Calculated properties

crystal & system & functional & remark & result \\
\hline
elementary step Ru(CO)$_{5}$* → Ru(CO)$_{4}$* + CO* on Ru(0001) at an H precoverage of 10.1 nm⁻² & slab cell with a surface area of 1.59 nm² & optB88-vdW//rev-vdW-DF2 & the same calculation in rev-vdW-DF2 missed its lab check on clean surfaces' barriers; a ligand is bound by another atom than usual; an adsorbed state may be short-lived; it may split as it lands; the search may have missed a lower arrangement of the layer & activation energy from the adsorbed reactant 0.12 eV \\
the aqueous cleavage of the Si-Si bond of SiH3-SiH3 (a cluster model of silicon) by HF2⁻ & 2 further explicit waters, etchant at 1 mol/L, associative path & ωB97M-V/SMD//B3LYP-D4 & this method missed its lab check & in vacuo electronic energy contribution to the free energy of activation at 25 °C 33.6 kJ/mol; contribution of implicit solvation to the free energy of activation at 25 °C 18.5 kJ/mol; zero-point energy contribution to the Gibbs free energy of activation at 25 °C -0.5 kJ/mol; thermal correction to ΔH‡ at 25 °C (ZPE not included) 1.6 kJ/mol; -TΔS term in the Gibbs free energy barrier at 25 °C 39.2 kJ/mol \\